Computed values

HSE06 on r2SCAN geometries predicts that MgZnO2 (Pmc21) with Nb on 12.5% of the Zn sites (2.6×10²¹ cm⁻³) (ordered alloy, periodic array of neutral dopants, at the undoped r2SCAN lattice, site symmetry m, no spin-orbit coupling) (remark: not checked against measurements; the host is distorted throughout the cell; another form is close in energy, and other methods may prefer it) has a calculated majority-spin in-gap impurity band centroid above the valence band edge of 3.32 eV, a calculated E_bottom(in-gap impurity band, majority spin) − EV of 2.74 eV, a calculated energy above Ev of the top of the majority-spin impurity band in the band gap of 3.47 eV, an occupancy of the majority-spin in-gap impurity band of 100 %, a Nb-projected weight of the in-gap impurity band (majority spin) of 42 % and a fraction of the majority-spin in-gap impurity band localized on the nearest neighbors of Nb of 7 %.